We ran r2SCAN ΔSCF on r2SCAN+rVV10 geometries on a surface Ru atom (bonded to 9 Ru, and to N of the adsorbate; 0.2 Å above the adsorbate-free surface's top heavy atom) beside the adsorbed product of the step SiH3(NiPr2) → SiH3* + NiPr2* on pristine Ru(0001) (coverage 0.99 × 10¹⁴ cm⁻²) (remark: its lab check passed, but had no case like this; the product may have lower forms) and found that its core-level Ru 3d5/2 binding energy (from the Fermi level, calibrated to one measured line) is 280.05 eV, its core-level Ru 3d5/2 binding-energy shift (relative to the substrate's own line) is 0.06 eV, its initial-state part of the Ru 3d5/2 shift (relative to the substrate's own line) is 0.12 eV and its final-state (screening) part of the Ru 3d5/2 shift (relative to the substrate's own line) is -0.06 eV.
When a surface Ru atom (bonded to 6 Al and 4 Ru, and to F and Si of the adsorbate; level with the adsorbate-free surface's top heavy atom) beside intact adsorbed SiF4 on clean RuAl(110) slab (coverage 1.00 × 10¹⁴ cm⁻²) is calculated with RPBE ΔSCF on r2SCAN+rVV10 geometries (remark: its lab check passed, but had no case like this; partly dissociated, with a bond stretched by over 18%; its calibration, in a metal, may not carry over; at best metastable, as a reacted form is lower), the core-level Ru 3d5/2 binding energy (from the Fermi level, calibrated to one measured line) is 278.60 eV.